crystal; case; theory; shortest bond from adsorbate O to surface Cu [Å]
atomic O adsorbed on Cu(100), with half a layer of Cl in fourfold hollows (c(2×2)); coverage 0.99 per nm²; vdW-DF2; 2.03